| formula | symmetry | system | method | VBM depth below vacuum [eV] |
|---|---|---|---|---|
| Cd2I2BrCl | - | two-dimensional structure | DFT (PBE) | 6.58 |
| CdCl2 | R-3m, rhombohedral | two-dimensional structure, 3-layer stack | DFT-LDA | 8.13 |
| GeSe2 | Pa-3, cubic | (110)-oriented surface, d_slab = 9.6 Å | DFT-LDA | 4.75 |
| GaAl4P5 | R3m | (11-20) surface, 5.8 Å film | HSE03 | 5.94 |